formula  space group  theory  remark  ΔE$_f$ [eV/atom]
Zr$_2$Hf$_2$CN$_3$  Imm2  WC  doubtful: it includes the strain energy of another functional's geometry  -1.74
TlAgSe$_2$  I4$_1$/amd  PET-OMat-S (machine-learned potential)  -  -0.12
TaSiC$_2$  P3m1  PBE  -  -0.06
Ge3Sn  Fm-3m  PBEsol  -  0.24
ordered Ga$_{0.75}$Al$_{0.25}$Sb$_{0.75}$As$_{0.25}$  R3m  PBEsol  -  -0.15
ordered Hf$_{0.5}$Zr$_{0.5}$O$_2$  I4$_1$/a  PBEsol  -  -3.51
TaScO$_4$  C2/c  PBEsol  doubtful: it includes the strain energy of another functional's geometry  -3.23
Zr$_3$S$_2$Se$_4$  C2/m  r²SCAN+D3(BJ)-ATM  -  -1.68